Calculated properties

With r2SCAN, we obtain for tetragonal Y2Pt3Al4Si [#115] a hyperbolic window width of 0.00 eV and an average interband contribution to Im(ε) in the 800–2500 nm range of 34.